the reaction C2H5* → C2H4* + H* on Ni-terminated δ-Ni2Si(100) (axes b < a < c) was studied in harmonic transition-state theory on r2SCAN+rVV10//rev-vdW-DF2 (remark: the same calculation in rev-vdW-DF2 missed its lab check on barriers), where its log10 of the forward rate constant in s⁻¹ (200 °C) equals 11.7, its log10 of the forward rate constant in s⁻¹ (300 °C) equals 12.0, its log10 of the forward rate constant in s⁻¹ (400 °C) equals 12.2 and its log10 of the backward rate constant in s⁻¹ (300 °C, per site at unit coverages) equals 9.3.
Within harmonic transition-state theory on RPBE//rev-vdW-DF2, the surface step SiH₂OC(CH₃)(CHC(CH₃)(O))* → SiHOC(CH₃)(CHC(CH₃)(O))* + H* on the Mo(111) surface is found to have a log10 of the forward rate constant in s⁻¹ (200 °C) of 11.1, a log10 of the forward rate constant in s⁻¹ (300 °C) of 11.5, a log10 of the forward rate constant in s⁻¹ (400 °C) of 11.7 and a log10 of the backward rate constant in s⁻¹ (300 °C, per site at unit coverages) of 8.6.
Within harmonic transition-state theory on rev-vdW-DF2, CH₃CH(C)NCHCNC(CH₂)CH₂* + O* → CH₃CH(C)NCHCNC(CH)CH₂* + OH* on Ni(111) (remark: this method missed its lab check on barriers) is found to have a log10 of the forward rate constant in s⁻¹ (200 °C, per site at unit coverages) of -3.0, a log10 of the forward rate constant in s⁻¹ (300 °C, per site at unit coverages) of -0.1, a log10 of the forward rate constant in s⁻¹ (400 °C, per site at unit coverages) of 1.9 and a log10 of the backward rate constant in s⁻¹ (300 °C, per site at unit coverages) of 4.9.
Within harmonic transition-state theory on RPBE//rev-vdW-DF2, the reaction Mo((CH3)3CNH)N* + H* → MoN* + (CH3)3CNH2* on Mo/N-terminated β-Mo2N(001) (remark: the saddle is only one stage's, and another may be higher; DFT didn't follow the whole path) is found to have a log10 of the forward rate constant in s⁻¹ (200 °C, per site at unit coverages) of -7.2, a log10 of the forward rate constant in s⁻¹ (300 °C, per site at unit coverages) of -3.7, a log10 of the forward rate constant in s⁻¹ (400 °C, per site at unit coverages) of -1.2 and a log10 of the backward rate constant in s⁻¹ (300 °C, per site at unit coverages) of 4.7.
Within harmonic transition-state theory on r2SCAN+rVV10//rev-vdW-DF2, the reaction CH3CH(C)CH3* → CH3C(C)CH3* + H* on Al-terminated γ-TiAl(110) (remark: the same calculation in rev-vdW-DF2 missed its lab check on barriers; the slab's lower magnetic state isn't used) is found to have a log10 of the forward rate constant in s⁻¹ (200 °C) of 4.5, a log10 of the forward rate constant in s⁻¹ (300 °C) of 6.1, a log10 of the forward rate constant in s⁻¹ (400 °C) of 7.2 and a log10 of the backward rate constant in s⁻¹ (300 °C, per site at unit coverages) of 4.8.
the reaction AlI* + H* → Al* + HI* on Al/Co-terminated CoAl(110) was studied in harmonic transition-state theory on r2SCAN+rVV10//rev-vdW-DF2 (remark: the same calculation in rev-vdW-DF2 missed its lab check on barriers; no saddle, and the path may rise further; the slab's lower magnetic state isn't used), where its log10 of the forward rate constant in s⁻¹ (200 °C, per site at unit coverages) equals -11.1, its log10 of the forward rate constant in s⁻¹ (300 °C, per site at unit coverages) equals -6.7 and its log10 of the forward rate constant in s⁻¹ (400 °C, per site at unit coverages) equals -3.6.
the reaction Al(CH3)(Cp)* → Al(Cp)* + CH3* on Al/Sc-terminated Al3Sc(111) was studied in harmonic transition-state theory on optB88-vdW//rev-vdW-DF2 (remark: the same calculation in rev-vdW-DF2 missed its lab check on barriers), where its log10 of the forward rate constant in s⁻¹ (200 °C) equals 4.8, its log10 of the forward rate constant in s⁻¹ (300 °C) equals 6.2, its log10 of the forward rate constant in s⁻¹ (400 °C) equals 7.1 and its log10 of the backward rate constant in s⁻¹ (300 °C, per site at unit coverages) equals 6.7.
Within harmonic transition-state theory on rev-vdW-DF2, the splitting of surface-bound NO into adsorbed nitrogen and oxygen atoms on Al/Ir-terminated IrAl(110) (remark: this method missed its lab check on barriers) is found to have a log10 of the forward rate constant in s⁻¹ (200 °C) of 7.5, a log10 of the forward rate constant in s⁻¹ (300 °C) of 8.3, a log10 of the forward rate constant in s⁻¹ (400 °C) of 8.8 and a log10 of the backward rate constant in s⁻¹ (300 °C, per site at unit coverages) of -5.9.
NH₃* + O* → NH₂* + OH* on Cu(111) was studied in harmonic transition-state theory on r2SCAN+rVV10//rev-vdW-DF2 (remark: the same calculation in rev-vdW-DF2 missed its lab check on barriers; a lower minimum lies just before the saddle), where its log10 of the forward rate constant in s⁻¹ (200 °C, per site at unit coverages) equals 8.6, its log10 of the forward rate constant in s⁻¹ (300 °C, per site at unit coverages) equals 9.3 and its log10 of the forward rate constant in s⁻¹ (400 °C, per site at unit coverages) equals 9.9.
the reaction Ta(N(CH3)2)5* → Ta(CH3NCH2)(N(CH3)2)4* + H* on N-terminated ε-TaN(10-11) was studied in harmonic transition-state theory on rev-vdW-DF2 (remark: this method missed its lab check on barriers), where its log10 of the forward rate constant in s⁻¹ (200 °C) equals 10.8, its log10 of the forward rate constant in s⁻¹ (300 °C) equals 11.1, its log10 of the forward rate constant in s⁻¹ (400 °C) equals 11.4, its log10 of the backward rate constant in s⁻¹ (300 °C, per site at unit coverages) equals -2.1 and its log10 of the reaction probability per collision from the gas (300 °C) equals 0.0.
Within harmonic transition-state theory on RPBE//rev-vdW-DF2, the reaction Ti(CH3CH(CH3)O)4* → Ti(CH3CH(CH3)O)3* + CH3CH(CH3)O* on Si-terminated C54-TiSi2(111) (remark: the reactant is unbound in this method, so this means little) is found to have a log10 of the forward rate constant in s⁻¹ (200 °C) of 2.0, a log10 of the forward rate constant in s⁻¹ (300 °C) of 3.9 and a log10 of the forward rate constant in s⁻¹ (400 °C) of 5.3.
the reaction RhCp(CO)* → Rh(CO)* + (Cp)* on Rh(211) was studied in harmonic transition-state theory on r2SCAN+rVV10//rev-vdW-DF2 (remark: the same calculation in rev-vdW-DF2 missed its lab check on barriers; the saddle has no imaginary mode on a rigid slab; the slab's lower magnetic state isn't used), where its log10 of the forward rate constant in s⁻¹ (200 °C) equals 9.2, its log10 of the forward rate constant in s⁻¹ (300 °C) equals 9.9, its log10 of the forward rate constant in s⁻¹ (400 °C) equals 10.3 and its log10 of the backward rate constant in s⁻¹ (300 °C, per site at unit coverages) equals 9.9.
Within harmonic transition-state theory on RPBE//rev-vdW-DF2, loss of one H atom from adsorbed CH₃C(CH)CH₃ to the surface, forming CH₃C(C)CH₃* and H*, on Si-terminated TaSi₂(101̄2) is found to have a log10 of the forward rate constant in s⁻¹ (200 °C) of 1.6, a log10 of the forward rate constant in s⁻¹ (300 °C) of 3.6, a log10 of the forward rate constant in s⁻¹ (400 °C) of 5.0 and a log10 of the backward rate constant in s⁻¹ (300 °C, per site at unit coverages) of 4.6.
the reaction Si2* → 2 Si* on Si-terminated Mo3Si(110) was studied in harmonic transition-state theory on RPBE//rev-vdW-DF2, where its log10 of the forward rate constant in s⁻¹ (200 °C) equals 8.0, its log10 of the forward rate constant in s⁻¹ (300 °C) equals 8.8, its log10 of the forward rate constant in s⁻¹ (400 °C) equals 9.4 and its log10 of the backward rate constant in s⁻¹ (300 °C, per site at unit coverages) equals 9.1.
CH₃NCCH₂* + O* → CH₃NCCH* + OH* on Ru(101̄1) was studied in harmonic transition-state theory on optB88-vdW//rev-vdW-DF2 (remark: the same calculation in rev-vdW-DF2 missed its lab check on barriers), where its log10 of the forward rate constant in s⁻¹ (200 °C, per site at unit coverages) equals -1.7, its log10 of the forward rate constant in s⁻¹ (300 °C, per site at unit coverages) equals 0.9, its log10 of the forward rate constant in s⁻¹ (400 °C, per site at unit coverages) equals 2.7 and its log10 of the backward rate constant in s⁻¹ (300 °C, per site at unit coverages) equals 3.4.
Within harmonic transition-state theory on r2SCAN+rVV10//rev-vdW-DF2, the reaction cyclo[CH(SiCl₂)CHCHCHCH]* → cyclo[CH(SiCl)CHCHCHCH]* + Cl* on Si-terminated NbSi₂(101̄2) (remark: the same calculation in rev-vdW-DF2 missed its lab check on barriers) is found to have a log10 of the forward rate constant in s⁻¹ (200 °C) of 11.2, a log10 of the forward rate constant in s⁻¹ (300 °C) of 11.5, a log10 of the forward rate constant in s⁻¹ (400 °C) of 11.7 and a log10 of the backward rate constant in s⁻¹ (300 °C, per site at unit coverages) of 8.8.
Within harmonic transition-state theory on RPBE//rev-vdW-DF2, the reaction SiHN(C(CH3)(NCH(CH3)2))(CH(CH3)2)* → iPr-amd* + SiH* on Ni/Si-terminated NiSi(010) (axes b < a < c) (iPr-amd: N,N'-diisopropylacetamidinate) is found to have a log10 of the forward rate constant in s⁻¹ (200 °C) of 12.0, a log10 of the forward rate constant in s⁻¹ (300 °C) of 12.2, a log10 of the forward rate constant in s⁻¹ (400 °C) of 12.4 and a log10 of the backward rate constant in s⁻¹ (300 °C, per site at unit coverages) of 5.7.
Within harmonic transition-state theory on rev-vdW-DF2, the formation of iPr-amd* and SiH₂* from SiH₂N(C(CH₃)(NCH(CH₃)₂))(CH(CH₃)₂)* on the CoSi₂(111) surface terminated by Si atoms (iPr-amd: N,N'-diisopropylacetamidinate) (remark: this method missed its lab check on barriers) is found to have a log10 of the forward rate constant in s⁻¹ (200 °C) of 5.2, a log10 of the forward rate constant in s⁻¹ (300 °C) of 6.5, a log10 of the forward rate constant in s⁻¹ (400 °C) of 7.5 and a log10 of the backward rate constant in s⁻¹ (300 °C, per site at unit coverages) of 6.8.
the reaction cyclo[C(CH₂CH₃)(SiH₂)CHCHCHCH]* → cyclo[C(CH₂CH₃)(SiH)CHCHCHCH]* + H* on Si-terminated NiSi₂(111) was studied in harmonic transition-state theory on rev-vdW-DF2 (remark: this method missed its lab check on barriers), where its log10 of the forward rate constant in s⁻¹ (200 °C) equals 9.2, its log10 of the forward rate constant in s⁻¹ (300 °C) equals 9.9, its log10 of the forward rate constant in s⁻¹ (400 °C) equals 10.4 and its log10 of the backward rate constant in s⁻¹ (300 °C, per site at unit coverages) equals 6.9.
the reaction Al(iPr-amd)(CH3)* → Al(CH3)* + iPr-amd* on Al-terminated θ-CuAl2(001) (iPr-amd: N,N'-diisopropylacetamidinate) was studied in harmonic transition-state theory on RPBE//rev-vdW-DF2 (remark: the saddle has no imaginary mode on a rigid slab), where its log10 of the forward rate constant in s⁻¹ (200 °C) equals 4.3, its log10 of the forward rate constant in s⁻¹ (300 °C) equals 5.8, its log10 of the forward rate constant in s⁻¹ (400 °C) equals 6.8 and its log10 of the backward rate constant in s⁻¹ (300 °C, per site at unit coverages) equals -2.5.
CH₂CCH* → CHCCH* + H* on W(110) was studied in harmonic transition-state theory on RPBE//rev-vdW-DF2, where its log10 of the forward rate constant in s⁻¹ (200 °C) equals 3.5, its log10 of the forward rate constant in s⁻¹ (300 °C) equals 5.2, its log10 of the forward rate constant in s⁻¹ (400 °C) equals 6.4 and its log10 of the backward rate constant in s⁻¹ (300 °C, per site at unit coverages) equals 3.4.
Within harmonic transition-state theory on rev-vdW-DF2, the surface reaction SiBr₂Cl₂_ads → SiBr₂Cl_ads + Cl_ads on tetragonal MoSi₂(110) terminated by both Mo and Si atoms (remark: this method missed its lab check on barriers; the barrier may be too low, as DFT didn't follow the whole path) is found to have a log10 of the forward rate constant in s⁻¹ (200 °C) of 8.7, a log10 of the forward rate constant in s⁻¹ (300 °C) of 9.4, a log10 of the forward rate constant in s⁻¹ (400 °C) of 9.9, a log10 of the backward rate constant in s⁻¹ (300 °C, per site at unit coverages) of 4.0 and a log10 of the reaction probability per collision from the gas (300 °C) of 0.0.
Within harmonic transition-state theory on r2SCAN+rVV10//rev-vdW-DF2, the reaction IrO3* → IrO2* + O* on Ir(111) (remark: the same calculation in rev-vdW-DF2 missed its lab check on barriers) is found to have a log10 of the forward rate constant in s⁻¹ (200 °C) of 9.2, a log10 of the forward rate constant in s⁻¹ (300 °C) of 9.8, a log10 of the forward rate constant in s⁻¹ (400 °C) of 10.2 and a log10 of the backward rate constant in s⁻¹ (300 °C, per site at unit coverages) of 1.6.
Within harmonic transition-state theory on r2SCAN+rVV10//rev-vdW-DF2, loss of one H atom from adsorbed AlH(CH₃)₂F to the surface, forming Al(CH₃)₂F* and H*, on Al-terminated Al₃Ti(110) (remark: the same calculation in rev-vdW-DF2 missed its lab check on barriers) is found to have a log10 of the forward rate constant in s⁻¹ (200 °C) of 12.7, a log10 of the forward rate constant in s⁻¹ (300 °C) of 12.6, a log10 of the forward rate constant in s⁻¹ (400 °C) of 12.5 and a log10 of the backward rate constant in s⁻¹ (300 °C, per site at unit coverages) of 11.7.